Computed values

r2SCAN+rVV10 run on Si(100) (2×1) reconstructed surface with every dimer atom capped by one H, reaction Si-H* + aniline → Si-NHPh* + H2, in-plane cell area 1.18 nm² finished: H-H separation at the saddle point (bond formed in the reaction) = 1.48 Å, d_TS(N–Si) of the bond formed in the reaction = 1.92 Å, Si–H separation at the saddle point for the bond that breaks = 2.23 Å, N–H separation at the saddle point for the bond that breaks = 1.08 Å, lower bound on the imaginary frequency along the reaction coordinate at the transition state = 374 1/cm
r2SCAN+rVV10 run on α-cristobalite SiO2(101) with a single-silanol density of 4.9 nm⁻², reaction O-H* + SiH3(NiPr2) → O-SiH2(NiPr2)* + H2 (first ligand exchange), A_cell = 1.63 nm² finished: H-H distance at the transition state (a bond that the reaction forms) = 1.05 Å, TS bond length of the new Si-O bond = 1.91 Å, saddle-point distance R(O···H) of the bond broken in the reaction = 1.19 Å, saddle-point distance R(Si···H) of the bond broken in the reaction = 1.66 Å, lower bound on the magnitude of the unstable-mode frequency at the transition state = 1177 1/cm
r2SCAN+rVV10 run on H-covered Si(001)-2×1 with one Sb atom in place of the first atom's dimer partner, reaction H* + H* → H2(g) (recombinative desorption) at neighbouring atoms of two dimers in one row (Si-H and Si-H), hydrogen-free antimony atom, 2.36 nm² lateral cell finished: transition-state interatomic distance of the H–H bond made in the reaction = 0.80 Å, TS bond length of the shorter of the two Si–H bonds that are cleaved = 2.27 Å, R(Si-H) in the transition-state geometry, longer of the two bonds broken = 2.27 Å, ν_i(TS), lower bound = 351 1/cm
r2SCAN+rVV10 run on H/Si0.5Ge0.5(100)-(2×1) (two H per dimer, one on each atom), reaction Ge-H* + Ge2H6 → Ge-GeH2(GeH3)* + H2, in-plane cell area 1.22 nm² (remark: one random arrangement of the alloy) finished: H-H separation at the saddle point (bond formed in the reaction) = 0.82 Å, Ge-Ge separation at the saddle point (bond formed in the reaction) = 3.76 Å, shorter of the two scissile germanium–hydrogen bond distances at the transition state = 2.10 Å, longer of the two scissile Ge–H bond lengths in the TS geometry = 2.26 Å, lower bound on the imaginary frequency along the reaction coordinate at the transition state = 360 1/cm, ΔZPE‡ relative to the separated reactants = -0.02 eV